Crystal, Space group, Case, Functional, Remark, γ_surf [J/m^2]
GeNi₄Si, "Pmn2₁, orthorhombic", "(100) facet, 5.6 Å thick film", r2SCAN, doubtful: it includes the strain energy of another functional's geometry, 1.9
Y3Au2Zn, P4/mmm, "(110) surface, 5.0 Å film", r2SCAN, -, 1.1
Ni2Zr3Ge4, C2/m, "(010) surface, 6.0 Å film", PET-OMat-S (machine-learned potential), -, 1.4
HfWS₄ (hafnium tungsten sulfide), "P2₁, monoclinic", "(100) facet, 16.9 Å thick film", PET-MAD-S 1.6 (machine-learned potential), -, 0.7